First-principles data

Formula	Symmetry	System	Functional	Remark	Defect formation energy with E_F halfway between the VBM and CBM [eV]
orthorhombic ordered Ga0.25Al0.75N	Pmn2_1	C_N, 2a site at x = 0, y = 0.17, z = 0.39, growth conditions giving the lowest defect formation energy	r²SCAN with HSE06 band edges	-	2.69
triclinic AgZn3InS5	P1	Zn_Ag, 1a site at x = 0.5, y = 0.52, z = 0.6, growth conditions giving the lowest defect formation energy	r²SCAN with HSE06 band edges	-	0.12
orthorhombic CaAgSb	Pnma	H_i, in the growth limit that most favours this defect	r²SCAN with HSE06 band edges	-	1.20
tetragonal La2MoO6	I4_1/acd	F_O, 16e position (0.24, 0, 0.25), grown under conditions most conducive to this defect	r²SCAN with HSE06 band edges	further charges may be stable	-0.94